HSE06 predicts that an N vacancy near the interface of amorphous Al2O3 on amorphous Si3N4 (5.2 Å into the amorphous Si3N4 from interface 2, at a site bonded to 3 Si) (remark: one site in one model; a metastable level; this method missed its lab check; includes rebonding) has a vertical level above valence band of amorphous Si3N4 (charge +2 to +1) of 2.76 eV, a relaxation energy after the vertical transition (charge +2 to +1) of 2.49 eV and a mass-weighted displacement ΔQ between the charge states (+2/+1) of 9.8 amu^½ Å. HSE06 gives an O vacancy near the interface of SiO2 on Si3N4 (model 2) (2.2 Å into the amorphous SiO2 from interface 1, at a site bonded to 2 Si) (remark: one site in one model; one charge is only metastable; this method missed its lab check; includes rebonding) a vertical level above valence band of amorphous Si3N4 (charge +1 to 0) of 2.80 eV, a relaxation energy after the vertical transition (charge +1 to 0) of 2.88 eV and a mass-weighted displacement ΔQ between the charge states (+1/0) of 6.3 amu^½ Å.